{"formula": "Y4Al2O9 (YAM)", "sg": "P21/c, no. 14", "case": "neutral vacant Y site (site 4 of 4), 60-atom simulation cell", "xc": "r2SCAN+D3(BJ)", "total spin magnetic moment of the cell [Bohr magnetons]": 3, "maximum site-projected spin moment [Bohr magnetons]": 0.794}
{"formula": "IrCo7", "sg": "R-3m, no. 166", "xc": "SevenNet-0 (machine-learned potential)", "formation enthalpy [eV per atom]": 0.0}
{"formula": "V3P", "sg": "Pm-3n, no. 223", "case": "Cl at the P position, 1 in every 8 substituted", "xc": "r2SCAN+SOC", "substitutional energy [eV]": 4.1}
{"formula": "FeBi2HfO6", "sg": "P21/c, no. 14", "case": "(010) slab, 12.0 Å thick film", "xc": "PBEsol", "CBM depth below vacuum [eV]": 4.0}
{"formula": "Mg3TiZn8", "sg": "P3m1, no. 156", "case": "In at the Mg position (next to 4 Mg and 12 Zn), 1 in every 9 substituted", "xc": "PET-MAD-S 1.6 (machine-learned potential)", "substitutional energy [eV]": 0.4}
{"formula": "Mo3MnGa2C2", "sg": "P3m1", "case": "(11-20) surface, 6.0 Å film", "xc": "r²SCAN", "work function φ [eV]": 4.1}
{"formula": "K2TlBr3", "sg": "Immm", "xc": "MACE-MPA-0 (machine-learned potential)", "bulk modulus B [GPa]": 15}
{"formula": "Ca2Ni3CuGa4", "sg": "P-4m2", "case": "neutral Cu-on-Ni antisite (5-fold site), 30-atom cell", "xc": "LDA", "mean density of states in a window of roughly ±0.4 eV centred on EF [states/eV per atom]": 0.552}
{"formula": "Y2Ir3Zn", "sg": "R-3m", "case": "neutral Ir vacancy, 24-atom cell", "xc": "r²SCAN", "mean radial displacement of the defect's first coordination shell (positive outward) [Å]": 0.003, "maximum host-atom displacement [Å]": 0.066}
{"formula": "Hf2ZrNbN4", "sg": "I-4m2, no. 119", "case": "(100) slab, 6.7 Å thick film", "xc": "HSEsol", "remark": "doubtful: it includes the strain energy of another functional's geometry", "surface energy σ [J m⁻²]": 1.7}
{"formula": "NiZn2Al6", "sg": "P-62m, no. 189", "xc": "MGGAC", "calculated energy gap [eV]": 0.0}
{"formula": "TaCo5", "sg": "Cmmm, no. 65", "case": "(100) slab, 3.6 Å thick film", "xc": "r2SCAN+rVV10", "magnetization M [μB/atom]": 1.3}